First-principles data

crystal & symmetry & case & functional & closest cerium–phosphorus distance, charge state 0 [Å] & Δr(Ce) from the lattice site, q = 0 [Å] \\
\hline
Ga3AlP4 & P-43m & Ce on Al's site, an ordered alloy & hybrid DFT (HSE06) & 2.71 & 0.10 \\